First-principles data

crystal  theory  remark  result
P42/nmc ZrO2(001) on C2/m MgV2O6(10-1)  r²SCAN+rVV10  -  work of separation 0.850 J m⁻²; shortest film–substrate distance 2.03 Å; interfacial dipole energy 0.530 eV
trigonal La<sub>2</sub>O<sub>3</sub> (01-11)/hexagonal AlN (11-20) interface  r²SCAN+rVV10  -  work of separation 2.39 J m⁻²; shortest film–substrate distance 1.83 Å; interfacial dipole energy -1.78 eV
cubic InSb (110)/tetragonal SnO<sub>2</sub> (100) interface, fit 4  r²SCAN+rVV10  -  work of separation 0.717 J m⁻²; shortest film–substrate distance 2.09 Å; interfacial dipole energy -1.41 eV
Cmcm TiSi2(010) on P4/nmm AgLaOS(001)  r²SCAN+rVV10  this method failed a lab check: work of separation  work of separation 2.05 J m⁻²
cubic GaN (110)/orthorhombic SrSnO<sub>3</sub> (001) interface  r²SCAN+rVV10  -  work of separation 2.57 J m⁻²; shortest film–substrate distance 1.84 Å; interfacial dipole energy 0.309 eV
tetragonal CdAs<sub>2</sub> (100)/orthorhombic FeSi<sub>2</sub> (010) interface  r²SCAN+rVV10  -  work of separation 1.67 J m⁻²; shortest film–substrate distance 2.31 Å; interfacial dipole energy -1.19 eV
hexagonal MnTe (10-12)/rhombohedral Al<sub>2</sub>O<sub>3</sub> (0001) interface, fit 2  r²SCAN+rVV10  -  work of separation 0.934 J m⁻²; shortest film–substrate distance 2.11 Å; interfacial dipole energy 0.461 eV
cubic Rb<sub>2</sub>O (100)/trigonal SnSe<sub>2</sub> (0001) interface  r²SCAN+rVV10  -  work of separation 0.620 J m⁻²; shortest film–substrate distance 3.42 Å; interfacial dipole energy -3.95 eV
orthorhombic Ru<sub>2</sub>Si (010)/cubic ZrMo<sub>2</sub> (110) interface  r²SCAN+rVV10  -  work of separation 5.14 J m⁻²; shortest film–substrate distance 2.41 Å; contact potential difference Φ(Ru<sub>2</sub>Si) − Φ(ZrMo<sub>2</sub>) 0.728 eV
monoclinic Al<sub>2</sub>O<sub>3</sub> (100)/cubic BaSnO<sub>3</sub> (100) interface  r²SCAN+rVV10  -  work of separation 2.20 J m⁻²; shortest film–substrate distance 1.93 Å; interfacial dipole energy 0.748 eV
Pnma Cr3C(010) on P63/mmc Hf2S(0001)  r²SCAN+rVV10  -  work of separation 4.84 J m⁻²; shortest film–substrate distance 2.43 Å; contact potential difference Φ(Cr<sub>3</sub>C) − Φ(Hf<sub>2</sub>S) -0.0482 eV
monoclinic MoTe<sub>2</sub> (001)/tetragonal Co<sub>2</sub>B (110) interface  r²SCAN+rVV10  -  work of separation 1.75 J m⁻²; shortest film–substrate distance 2.50 Å; contact potential difference Φ(MoTe<sub>2</sub>) − Φ(Co<sub>2</sub>B) -0.110 eV
P4/mcc TaTe4(100) on Fm-3m Cu(110), fit 3  r²SCAN+rVV10  -  work of separation 1.38 J m⁻²; shortest film–substrate distance 2.56 Å; contact potential difference Φ(TaTe<sub>4</sub>) − Φ(Cu) 0.353 eV
monoclinic MoTe<sub>2</sub> (001)/tetragonal TaO<sub>2</sub> (110) interface  r²SCAN+rVV10  -  work of separation 0.463 J m⁻²; shortest film–substrate distance 2.75 Å; contact potential difference Φ(MoTe<sub>2</sub>) − Φ(TaO<sub>2</sub>) 1.27 eV
Fm-3m Pd(111) on P6/mmm SrAg5(0001), fit 2  r²SCAN+rVV10  -  work of separation 3.10 J m⁻²; shortest film–substrate distance 2.69 Å; contact potential difference Φ(Pd) − Φ(SrAg<sub>5</sub>) 1.55 eV
tetragonal MnPd (110)/hexagonal NiAs (10-11) interface  r²SCAN+rVV10  -  work of separation 2.95 J m⁻²; shortest film–substrate distance 2.48 Å; contact potential difference Φ(MnPd) − Φ(NiAs) -0.398 eV